Crystal; Space group; Case; Method; Remark; Result
monoclinic HfO2; P21/c; P on O's site, charge +2, spin 1/2, on the O site with 3 Hf at a mean 2.08 Å, about C1 symmetry, nucleus: O with 3 Hf at 2.03 to 2.14 Å, 2.66 Å from the atom with the most spin; PBEsol on HSE06 geometries; this charge is never the stable one; "isotropic ¹⁷O hyperfine coupling a -9.81 MHz; axial ¹⁷O hyperfine coupling b (A∥ = a + 2b) -6.05 MHz; quadrupole coupling eQVzz/h of ¹⁷O -0.66 MHz; net spin on the atom (in its Voronoi cell) 0.040 electrons"
wurtzite ZnO; P63mc; F on O's site next to a vacancy of Zn, charge +1, spin 1, about Cs symmetry, nucleus: O with 3 Zn at 2.00 to 2.02 Å, with the most spin, mean of 2 alike; r2SCAN on HSE06 geometries; in a test radical the isotropic part was over 25% off the all-electron value; "isotropic ¹⁷O hyperfine coupling a -34.3 MHz; axial ¹⁷O hyperfine coupling b (A∥ = a + 2b) -41.1 MHz"
alpha-quartz SiO2; -; Ag substitutional on Si, charge 0, spin 1/2, about C2 symmetry, nucleus: O with 1 Si at 1.65 Å and 1 Ag at 2.05 Å, with the most spin, mean of 2 alike; PBEsol on HSE06 geometries; HSE06, which gave the structure, may spread the hole too far; "isotropic ¹⁷O hyperfine coupling a -13.1 MHz; axial ¹⁷O hyperfine coupling b (A∥ = a + 2b) -51.7 MHz; quadrupole coupling eQVzz/h of ¹⁷O -8.92 MHz; net spin on the atom (in its Voronoi cell) 0.317 electrons"
α-Al2O3; -; Y substitutional on Al, charge +1, spin 1/2, about C1 symmetry, nucleus: O with 4 Al at 1.84 to 1.98 Å, 2.71 Å from the atom with the most spin; hybrid DFT (HSE06); -; "isotropic ¹⁷O hyperfine coupling a -3.34 MHz; axial ¹⁷O hyperfine coupling b (A∥ = a + 2b) -5.28 MHz; quadrupole coupling eQVzz/h of ¹⁷O 2.24 MHz; field-gradient asymmetry η 0.57; net spin on the atom (in its Voronoi cell) 0.028 electrons; net s spin on the atom (in its PAW sphere) 0.001 electrons"
monoclinic ZrO2; -; Fe substitutional on Zr, charge +2, spin 3, about C1 symmetry, nucleus: O with 3 Zr at 2.15 to 2.24 Å, 2.94 Å from the atom with the most spin; hybrid DFT (HSE06); -; "isotropic ¹⁷O hyperfine coupling a -8.28 MHz; axial ¹⁷O hyperfine coupling b (A∥ = a + 2b) -20.3 MHz; quadrupole coupling eQVzz/h of ¹⁷O -13.0 MHz; field-gradient asymmetry η 0.03; net spin on the atom (in its Voronoi cell) 0.786 electrons; net s spin on the atom (in its PAW sphere) 0.012 electrons"